First-principles data

Crystal & System & Theory & Remark & Result \\
\hline
unsaturated Si bond on an Si atom bonded to one Ge, one O and one Si near the interface of HfO$_2$/SiO$_2$ on Si$_{0.75}$Ge$_{0.25}$(001) with the in-plane lattice constant of Si & 0.6 Å into the Si0.75Ge0.25 from interface 1, the upper (001) face of Si0.75Ge0.25 against SiO2, total charge -1, reaction: Si-H + H in a bond of the channel → bare Si + H2 & DFT-HSE06 & one path at one site in one model; the bonds that change differ from those named; an end point may not be fully relaxed; more than one step, with one saddle converged; this method missed its lab check & activation barrier in the forward direction 0.20 eV; reverse activation energy 1.16 eV \\
clean (110) surface of molybdenum & reaction [C4H10O3P]* + Mo(CO)6 → [C4H10O3P]Mo(CO)5* + CO at a full inhibitor layer of butylphosphonic acid (bound by BuPO3H2 → PC4H10O3* + ½ H2; 5.9 per nm²), surface cell area 1.54 nm², p = 10 Pa & transition-state theory on r²SCAN+rVV10 & not checked against measurements; from a constrained structure, not a true saddle; with estimated vibrations & activation energy for reaction out of the adsorbed state from the Arrhenius equation at 250 °C 6.15 eV; log10 of the prefactor of the reaction from the adsorbed state in s⁻¹ at 250 °C 9.0; log k (base 10, k in s⁻¹) for the surface reaction from the adsorbed state at 250 °C -50.3; decadic logarithm of the reaction probability per incident molecule at 250 °C -64.2 \\
W(OH)_ads → WO_ads + H_ads on silicon-terminated tetragonal WSi$_2$(112) & - & r²SCAN+rVV10//rev-vdW-DF2 & the same calculation in rev-vdW-DF2 missed its lab check; the barrier may be too low, as DFT didn't follow the whole path & activation energy from the adsorbed reactant 1.34 eV \\
amorphous InGaZnO4 & O atom (neighbours Zn at 2.04 Å (which has 4 O), In at 2.08 Å (5 O), Zn at 2.09 Å (4 O), In at 2.11 Å (5 O); 2.75 Å from the defect) at an O vacancy (charge 0; the missing O was bonded to 2 In and 1 Zn; nearest metals Zn at 1.7 Å, In at 1.8 Å, In at 2.2 Å, Zn at 2.7 Å and Zn at 3.1 Å) & LAK ΔSCF on r²SCAN geometries & not checked against measurements; a learned potential made the glass & O 1s core-level binding energy shift relative to the O average in the defect-free film -0.43 eV \\
interstitial H in amorphous Ga-Zn oxide (Ga:Zn = 5:1) & 174-atom sample no. 1, Fermi level at the conduction band minimum, against ½H2 & HISS & a learned potential made the glass; not checked against measurements & E$_{form}$ (q = +1, most stable site) -0.30 eV; E$_{form}$ at the most stable site (q = -1, hydride only for q = -1) -0.16 eV \\
P-doped silica glass (PSG, atomic P/Si = 1/8, Si$_{32}$P$_4$O$_{74}$ supercell) & reaction P-O + H2O → P-OH + H-O of one molecule with one P-O bond, for one 1.56 Å P–O bond chosen for a low-energy transition state, attacked P bonded to 4 O, leaving O bonded to 1 P and 1 Si with a bond angle of 153° & r²SCAN on r²SCAN+rVV10 geometries & the same calculation in r2SCAN+rVV10 missed its lab check on reaction energies; the glass is a bond-switching model & net reaction energy E$_{rxn}$ (reference: molecule in vacuum and empty glass matrix, negative values favorable) 0.02 eV \\
ZrO$_2$ (Pca2₁) doped with Ce at 12.5% of the cation sublattice & film orientation (001), -2% biaxial strain, Zr$_{28}$Ce$_4$O$_{64}$ simulation cell, one quasi-random structure & r²SCAN+rVV10 & - & theoretical density 6.322 g cm⁻³; effective frequency of the polar lattice vibrations 301 cm⁻¹ \\
TiI3 adsorbed on Al-terminated γ-TiAl(110) & - & r²SCAN+rVV10//rev-vdW-DF2 & the same calculation in rev-vdW-DF2 missed its lab check; the slab's lower magnetic state isn't used & energy of adsorption (negative = exothermic) -3.00 eV; formation energy relative to Ti(s), HI(g) and H$_2$(g) -5.82 eV \\
electron-induced ion-pair dissociation of gaseous Ti(CF$_3$)Cl$_3$ into CF$_3$⁺ and TiCl$_3$⁻ & - & ωB97M-V//ωB97X-D3(BJ) & not checked against measurements & E$_{th}$ (thermochemical, 0 K) 8.62 eV \\
reaction cyclo[CH2CH2CH2CH2CHCH]* → cyclo[CH2CH2CH2CHCHCH]* + H* on Si-terminated C49-TiSi2(021) (axes a < c < b) & - & RPBE//rev-vdW-DF2 & not checked against measurements; the surface itself rearranges & ΔE of reaction with adsorbates at infinite separation 0.67 eV \\
H at an interstitial site in amorphous In-Ga-Zn oxide (In:Ga:Zn = 2:1:1 at. ratio) & 171-atom supercell, sample 7 & HSE06 (relaxed in HSE06) & a learned potential made the glass; not checked against measurements; the RPA puts such levels lower in energy & E$_c$ − E(+1/-1) between the ground-state sites of the two charge states (q = -1: hydride only) -0.86 eV; E$_C$ − ε(+1/-1) with each charge state at its lowest-energy site -0.47 eV \\
Si₂N dangling-bond center near the Si(001)–Si$_4$O$_5$N$_2$ interface after H addition & depth in a-Si$_4$O$_5$N$_2$ = 3.7 Å, relative to interface 2 & HISS & one site in one model; a lower structure may be missing; not checked against measurements & energy of the passivation reaction with respect to free H$_2$ molecules, for a Fermi level at the center of the Si bandgap (negative values exothermic) -2.48 eV \\
amorphous Si3N4 & reaction Si-N + NH3 → Si-NH2 + H-N of one molecule with one Si-N bond, at one 1.84 Å bond picked as typical, with the attacked Si bonded to 4 N, and the leaving N to 3 Si at angles of 102° and 118° to the bond & r²SCAN on r²SCAN+rVV10 geometries & not checked against measurements; a learned potential made the glass; other bonds change too; the molecule is no longer intact at the start & ΔE(free molecule + empty glass → pre-reaction complex) 2.14 eV \\
surface reaction AlH(CH$_3$)I_ads → Al(CH$_3$)I_ads + H_ads on Al$_3$Sc(111), Al/Sc termination & - & RPBE//rev-vdW-DF2 & - & activation energy from the adsorbed reactant 0.02 eV; transition-state energy relative to the gas-phase reactant -1.10 eV \\
gaseous TeCl & name: tellurium monochloride & PBE0-D3(BJ)//ωB97X-D3(BJ) & not checked against measurements & vertical ionization potential 8.88 eV; IP_ad 8.83 eV; electron affinity (vertical) 2.13 eV; E(neutral) − E(anion) at the anion's equilibrium geometry 2.32 eV \\
BrF$_3$-adsorbed α-cristobalite SiO$_2$ (101) surface, 4.9 single silanol groups/nm² & intact molecule, surface coverage 0.61 nm^-2 & r²SCAN+rVV10 & - & net Bader charge of the adsorbate -0.09 e; E$_{vac}$(after adsorption) − E$_{vac}$(before adsorption) 0.12 eV \\
the reaction Rh(CH2CHCH2)(CO)2(g) + 3/2 N2H4(g) → Rh(s) + 3 HCN(g) + 2 CO(g) + 4 H2(g) & - & optB88-vdW//rev-vdW-DF2 & this method missed its lab check, putting depositions too far uphill & E$_{elec}$(products) − E$_{elec}$(reactants) 4.29 eV; reaction free energy at 200 °C with each gas at 1 bar -1.00 eV; reaction free energy at 300 °C with each gas at 1 bar -1.87 eV; reaction free energy at 400 °C with each gas at 1 bar -2.74 eV \\
gas-phase reaction Al(CH3CH(CH3)O)(CH3)2 + SiH(OSiH3)3 → AlH(CH3CH(CH3)O)(CH3) + Si(CH3)(OSiH3)3 & second reactant: a molecular model of a hydride; surface modeled: silica & ωB97M-V//ωB97X-D3(BJ) & - & κ$_{Eck}$ at 100 °C for the highest-lying TS 1; κ$_{Eck}$ at 200 °C for the highest-lying TS 1; κ$_{Eck}$ at 300 °C for the highest-lying TS 1; κ$_{Eck}$ at 400 °C for the highest-lying TS 1 \\
diamond cubic silicon & Cu on a lattice site ($\mathrm{Cu_{Si}}$), charge +1, spin 1, about C3v symmetry, nucleus: Cu with 4 Si at 2.35 to 2.42 Å, part of the defect and with the most spin & r²SCAN on HSE06 geometries & not checked against measurements; the ground state is unsure; rough, as it's sensitive to the k-mesh & ⁶³Cu quadrupole coupling constant C$_Q$ -28.6 MHz \\
AlClF adsorbed on Al/Ni-terminated NiAl(110) & - & r²SCAN+rVV10//rev-vdW-DF2 & the same calculation in rev-vdW-DF2 missed its lab check & E$_f$ (vs. Al(s), HCl(g), HF(g), H$_2$(g)) -3.99 eV \\
amorphous indium gallium zinc oxide with an atomic ratio of In:Ga:Zn = 2:2:1 & Ga atom (bonded to 4 O; 2.44 Å from the defect) at interstitial H (charge -1; as a hydroxyl; nearest metals Ga at 2.4 Å, Zn at 2.4 Å, Ga at 2.6 Å, In at 2.8 Å and Zn at 2.9 Å) & DFT-r2SCAN & such values missed their lab check; a learned potential made the glass; it may ionize in a larger cell; metals trap two of the electrons, and in HSE06 such forms are almost never as stable as charge +1 & ⁷¹Ga C_Q -11.2 MHz; electric field gradient asymmetry parameter 0.56 \\
intermediate in the aqueous cleavage of the Si-Si bond of Si(SiH3)(PH2)(OH)-SiH3 (a cluster model of silicon with phosphorus) by water & 3 further explicit waters, in pure water, associative path; at this point: adduct & ωB97M-V/SMD//B3LYP-D4 & - & Si-Si Wiberg bond order (bond to the leaving group) 0.76; charge of the central Si in Knizia's intrinsic atomic orbital scheme 0.89 e; net atomic charge of the leaving Si from IAO population analysis 0.13 e \\
gaseous Ga(OAc)3 & name: tris(acetato)gallium & binary-encounter-Bethe (BEB) theory on Hartree-Fock orbitals with an ωB97M-V threshold & not checked against measurements & electron-impact total ionization cross section (TICS) at 100 eV 22.9 Å²; electron-impact total ionization cross section (TICS) at 200 eV 19.6 Å²; electron-impact total ionization cross section (TICS) at 500 eV 12.3 Å²; electron-impact total ionization cross section (TICS) at 1000 eV 7.73 Å² \\
hydrogenated amorphous silicon (a-Si:H) containing 10% hydrogen (H$_{12}$Si$_{108}$ supercell) & reaction Si-H + H2 → Si-H + H2 of one molecule with one Si-H bond, at one 1.5 Å bond picked for a low product, with the attacked Si bonded to 1 H and 3 Si, and the leaving H to 1 Si & r²SCAN on r²SCAN+rVV10 geometries & the same calculation in r2SCAN+rVV10 missed its lab check on reaction energies; a learned potential made the glass; some cells of the glass have a lower form; an exchange, so it measures only a rearrangement of the glass; counted from a lower form of the glass & ΔE$_r$ (free gas + empty glass → reacted glass + free gaseous byproduct, < 0 if favorable) 0.00 eV \\